First-principles data

- La2Pt4ZnGa3 (P-4m2): r2SCAN average Bader charge of La 1.67 e, average Bader charge of Pt -1.23 e, average Bader charge of Zn 0.32 e, average Bader charge of Ga 0.42 e
- Mg3AgAu6 (P21/m): r2SCAN average Bader charge of Mg 1.63 e, average Bader charge of Ag 0.06 e, average Bader charge of Au -0.83 e
- V3Al (P4/mmm): r2SCAN average Bader charge of V 0.10 e, average Bader charge of Al -0.30 e
- La2PdAs (Cmcm): r2SCAN+rVV10 average Bader charge of La 1.51 e, average Bader charge of Pd -1.31 e, average Bader charge of As -1.72 e
- Rb6AuI3Br2 (C2/m): r2SCAN+rVV10 average Bader charge of Rb 0.82 e, average Bader charge of Au -0.80 e, average Bader charge of I -0.81 e, average Bader charge of Br -0.84 e
- Zr₄RhZn intermetallic (P4/mmm): r2SCAN average Bader charge of Zr 0.79 e, average Bader charge of Rh -1.72 e, average Bader charge of Zn -1.13 e
- titanium niobium antimonide (TiNbSb) (Pnma): r2SCAN average Bader charge of Ti 1.10 e, average Bader charge of Nb 0.30 e, average Bader charge of Sb -1.40 e
- GaSi3C3N (Pm): r2SCAN average Bader charge of Ga 1.46 e, average Bader charge of Si 2.92 e, average Bader charge of C -2.71 e, average Bader charge of N -2.11 e
- ZrTiAl intermetallic (Cmcm): r2SCAN average Bader charge of Zr 0.67 e, average Bader charge of Ti 0.50 e, average Bader charge of Al -1.17 e
- Zr₄O₅N₂ (P1): r2SCAN average Bader charge of Zr 2.58 e, average Bader charge of O -1.37 e, average Bader charge of N -1.75 e
- TiRh₄Pt₄ intermetallic (Cm): r2SCAN average Bader charge of Ti 1.64 e, average Bader charge of Rh 0.03 e, average Bader charge of Pt -0.44 e
- La₄RuZn₂ intermetallic (C2/m): r2SCAN average Bader charge of La 1.00 e, average Bader charge of Ru -1.76 e, average Bader charge of Zn -1.12 e